## H4MgZnO4 (C2/m), copper replacing magnesium, 1 in 4
LDA results
net spin moment of the cell: 1 μB
largest spin moment on one atom: 0.603 μB

## 2H-SnS2, 2D sheet, 1 layer
B3LYP results
calculated band gap: 2.74 eV
experimental value: SnS2 (P-3m1): band gap = 2.27 eV (monolayer)

## alpha-cristobalite SiO2 (100) surface, 7.6 Å film
HSE06 results
calculated band gap: 7.58 eV
experimental value: bulk SiO2 (phase not stated): band gap = 9.0 eV (indirect)

## WMoSi4, film with its surfaces parallel to the (100) planes, about 8 Å thick ({001} on the underlying tetragonal axes)
AM05 results
density of states within about 0.2 eV of the Fermi level: 0.521 states/eV per atom